DFT results

| compound | space group | system | functional | remark | result |
|---|---|---|---|---|---|
| Bi-IV | Cmce | +1% biaxial strain parallel to (100), zero out-of-plane strain | DFT (PBEsol) | - | average nearest-neighbor distance 3.300 Å; d$_{min}$(Bi–first shell) 3.265 Å; largest Bi–ligand distance in the first coordination shell 3.719 Å |
| Al$_4$PAs$_2$Sb | Pmm2 | uniaxial ε_[100] = +2.4%, ε$_⊥$ = 0 | DFT (PBEsol) | - | average nearest-neighbor distance 2.459 Å; d$_{min}$(Sb–first shell) 2.632 Å; largest Sb–ligand distance in the first coordination shell 2.655 Å |
| LiH | Fm-3m | +2% biaxial strain in the (001) plane, other dimensions held | DFT (PBEsol) | - | average nearest-neighbor distance 1.987 Å; d$_{min}$(Li–first shell) 1.987 Å; largest Li–ligand distance in the first coordination shell 2.026 Å |
| B20 RhSn | - | uniaxial ε_[110] = +1%, ε$_⊥$ = 0 | DFT (r2SCAN) | - | average nearest-neighbor distance 2.699 Å; d$_{min}$(Rh–first shell) 2.695 Å; largest Rh–ligand distance in the first coordination shell 3.203 Å |
| In$_2$Ga$_2$SeTe$_3$ | Pmm2 | [001], [100] shear strain component = +1.5% | DFT (r2SCAN) | - | average nearest-neighbor distance 2.895 Å; d$_{min}$(Ga–first shell) 2.806 Å; largest Ga–ligand distance in the first coordination shell 3.044 Å |
| LaScBiAlO$_6$ | R3 | [11$\bar{2}$0], [1$\bar{1}$00] shear strain component = +5.4% | DFT (PBE) | - | average nearest-neighbor distance 2.039 Å; d$_{min}$(La–first shell) 2.304 Å; largest La–ligand distance in the first coordination shell 2.357 Å |
| SnSe2 | I-42d | on the lattice of GeSe2 | DFT (PBE) | - | average nearest-neighbor distance 2.551 Å; ⟨d$_{NN}$⟩ (Sn site, 4-fold coordination) 2.551 Å |
| Hf2SnS6 | - | sheet, on the lattice of Hf2TiS6 | DFT (PBEsol) | - | average nearest-neighbor distance 2.494 Å; vertical height h between the lowest and highest atoms 3.239 Å; ⟨d$_{NN}$⟩ (Sn site, 6-fold coordination) 2.550 Å |
| MnCoPt | I4mm | - | DFT (PBEsol) | doubtful | average nearest-neighbor distance 2.467 Å; lattice parameter a 2.922 Å; c 8.851 Å; ⟨d$_{NN}$⟩ (Pt site, 10-fold coordination) 2.655 Å |
| Eu$_2$CrMnSb$_4$ | Imm2 | using the Eu$_2$CrMnBi$_4$ cell parameters | DFT (PBE) | - | average nearest-neighbor distance 3.046 Å; mean radius of the first coordination shell around the antimony site 3.141 Å |
| Be$_5$Hf | P6/mmm | [1$\bar{1}$00], [0001] shear strain component = +4.5% | DFT (PBE) | - | average nearest-neighbor distance 2.206 Å; d$_{min}$(Hf–first shell) 2.615 Å; largest Hf–ligand distance in the first coordination shell 2.898 Å |
| Hg$_2$CdSeTe$_2$ | Imm2 | using the Hg$_2$ZnSeTe$_2$ cell parameters | DFT (PBEsol) | - | average nearest-neighbor distance 2.674 Å; ⟨d$_{NN}$⟩ (Cd site, 4-fold coordination) 2.664 Å |
| TiPtSi | Pnma | +3% biaxial strain parallel to (001), zero out-of-plane strain | DFT (PBEsol) | - | average nearest-neighbor distance 2.497 Å; d$_{min}$(Ti–first shell) 2.661 Å; largest Ti–ligand distance in the first coordination shell 3.422 Å |
| Li$_2$Cu$_4$BiAsO$_8$ | P4mm | using the Li$_2$Pd$_4$BiAsO$_8$ cell parameters | DFT (PBE) | - | average nearest-neighbor distance 1.985 Å; ⟨d$_{NN}$⟩ (Cu site, 4-fold coordination) 1.965 Å |
| B$_2$NAs | P3m1 | using the B$_2$NP cell parameters | rev-vdW-DF2 | - | average nearest-neighbor distance 1.870 Å; mean radius of the first coordination shell around the arsenic site 2.316 Å |
| FePdNi$_2$ | R3m | uniaxial ε_[0001] = -3%, ε$_⊥$ = 0 | DFT (r2SCAN) | - | average nearest-neighbor distance 2.471 Å; d$_{min}$(Pd–first shell) 2.596 Å; largest Pd–ligand distance in the first coordination shell 2.606 Å |
| TaNb$_2$P$_3$ | Cm | [001], [010] shear strain component = +3% | DFT (PBEsol) | - | average nearest-neighbor distance 2.489 Å; d$_{min}$(Ta–first shell) 2.490 Å; largest Ta–ligand distance in the first coordination shell 2.559 Å |
| D019 Ti$_3$Sn | - | [11$\bar{2}$0], [0001] shear strain component = +4.5% | DFT (PBEsol) | - | average nearest-neighbor distance 2.808 Å; d$_{min}$(Ti–first shell) 2.776 Å; largest Ti–ligand distance in the first coordination shell 2.975 Å |
| kesterite-type Cu$_2$ZnSnS$_4$ | - | uniaxial ε_[001] = -2.25%, ε$_⊥$ = 0 | DFT (PBEsol) | - | average nearest-neighbor distance 2.285 Å; d$_{min}$(Cu–first shell) 2.257 Å; largest Cu–ligand distance in the first coordination shell 2.258 Å |
| Pt3NiSe4 | R3m | on the lattice of Pt3NiTe4 | rev-vdW-DF2 | - | average nearest-neighbor distance 2.497 Å; ⟨d$_{NN}$⟩ (Se site, 3-fold coordination) 2.497 Å |
| LaY | P3m1 | [1$\bar{1}$00], [11$\bar{2}$0] shear strain component = +2.25% | DFT (r2SCAN) | - | average nearest-neighbor distance 3.601 Å; d$_{min}$(Y–first shell) 3.557 Å; largest Y–ligand distance in the first coordination shell 3.734 Å |
| TiTaRu$_2$ | P4/mmm | uniaxial ε_[001] = +2%, ε$_⊥$ = 0 | DFT (PBE) | - | average nearest-neighbor distance 2.709 Å; d$_{min}$(Ru–first shell) 2.692 Å; largest Ru–ligand distance in the first coordination shell 3.331 Å |
| FeIrNi$_2$ | P$\bar{3}$m1 | using the FeCoNi$_2$ cell parameters | DFT (PBE) | - | average nearest-neighbor distance 2.452 Å; ⟨d$_{NN}$⟩ (Ir site, 12-fold coordination) 2.536 Å |
| ZrTiSi$_2$ | Pmn2$_1$ | uniaxial ε_[010] = -4.5%, ε$_⊥$ = 0 | DFT (r2SCAN) | - | average nearest-neighbor distance 2.509 Å; d$_{min}$(Ti–first shell) 2.538 Å; largest Ti–ligand distance in the first coordination shell 2.739 Å |